rev-vdW-DF2 gives MoNbS$_{4}$ in #51 a computed bandgap of 0.0 eV.
PBEsol predicts that a thin film exposing the (110) face of PdCo$_{2}$ (film thickness ~7 Å, {100}-oriented with respect to the parent cubic axes, Ag in place of the outermost Pd) has a computed bandgap of 0.0 eV.
Measurements on MgTe (P63mc) find a band gap of 3.49 eV (β, wurtzite, direct). LDA predicts that wurtzite MgTe has a computed bandgap of 2.1 eV.
PBE predicts that a CsCl-type RhMg(110) slab (d$_{slab}$ = 13.1 Å) has a computed bandgap of 0.0 eV.
r2SCAN predicts that a thin film exposing the (001) face of Pb (slab thickness of about 7 Å) has a computed bandgap of 0.0 eV.
PBEsol gives Ag3Cd in Pnnm a computed bandgap of 0.0 eV.
Experiment gives InSe (R3m) a band gap of 1.32 eV (rhombohedral, indirect). r2SCAN+rVV10 predicts that γ-InSe in R3m has a computed bandgap of 0.7 eV.
PBEsol gives an AuNa$_{2}$(101) slab in #140 (d$_{slab}$ = 6.6 Å) a computed bandgap of 0.0 eV.
HSEsol gives the (001) surface of W2MoSi6 in C222 (6.6 Å film) a computed bandgap of 0.0 eV.
HSE06@PBE gives a Sn$_{2}$Ge$_{4}$Se$_{3}$Te$_{3}$(010) slab in #8 (d$_{slab}$ = 6.3 Å) a computed bandgap of 0.9 eV.
As measured, bulk BaO (Fm-3m) has a band gap of 3.8 eV. r2SCAN+D3(BJ) gives the (110) surface of rock-salt BaO in Fm-3m (11.7 Å film) a computed bandgap of 2.0 eV.
Measurements on bulk InP (cubic (-43m), F-43m) find a band gap of 1.35 eV. HSE06@PBE gives the (110) surface of zinc-blende InP in F-43m (12.6 Å film) a computed bandgap of 1.6 eV.
Experimentally, Ga0.8In0.2As (alloy, F-43m) has a band gap of 1.13 eV (film, 300 K, direct, epitaxial single crystal on (100) GaAs, n = 1e17 to 1e18 cm-3, electroreflectance). HSEsol predicts that Ga$_{4}$InAs$_{5}$ in #160 has a computed bandgap of 0.8 eV.
PBE0@PBE predicts that a two-dimensional structure of In$_{2}$TeSe in #160 (2 ML) has a computed bandgap of 1.9 eV.
Experimentally, bulk SiC (2H, P63mc) has a band gap of 3.33 eV (indirect, exciton gap). rev-vdW-DF2 gives a wurtzite SiC(10$\bar{1}$0) slab (film thickness: 10.7 Å, termination: H) a computed bandgap of 2.9 eV.
Experimentally, bulk Pd2LaAs2 (ThCr2Si2 type, collapsed tetragonal, I4/mmm) has a band gap of 0 eV (a metal, no gap). PBE gives a Pd$_{2}$LaAs$_{2}$(100) slab in #139 (d$_{slab}$ = 12.7 Å) a computed bandgap of 0.0 eV.